DFT-r2SCAN gives Al14 Ca11 O32 (C2) a shear modulus μ of 51.0 GPa, a Young's modulus of elasticity of 130 GPa, a transverse contraction ratio of 0.28, a ρ$_{calc}$ of 2.56 g cm⁻³, a bulk modulus (K) of 97.8 GPa and a Ranganathan–Ostoja-Starzewski anisotropy index of 0.03. DFT-r2SCAN predicts that Pd1 Pt3 Si4 Y2 (P$\bar{4}$m2) has a shear modulus μ of 54.1 GPa, a Young's modulus of elasticity of 146 GPa, a transverse contraction ratio of 0.35, a ρ$_{calc}$ of 9.51 g cm⁻³, a bulk modulus (K) of 162 GPa and a Ranganathan–Ostoja-Starzewski anisotropy index of 0.61. DFT-r2SCAN predicts that Al3 Ni1 Pt1 Rh1 Zr3 (P$\bar{6}$) has a shear modulus μ of 60.0 GPa, a Young's modulus of elasticity of 160 GPa, a transverse contraction ratio of 0.33, a ρ$_{calc}$ of 7.76 g cm⁻³, a bulk modulus (K) of 158 GPa and a Ranganathan–Ostoja-Starzewski anisotropy index of 2.2. DFT-r2SCAN predicts that Au6 Mg5 Mn1 (Immm) has a shear modulus μ of 35.4 GPa, a Young's modulus of elasticity of 94.5 GPa, a transverse contraction ratio of 0.34, a ρ$_{calc}$ of 10.8 g cm⁻³, a bulk modulus (K) of 95.7 GPa and a Ranganathan–Ostoja-Starzewski anisotropy index of 2.3.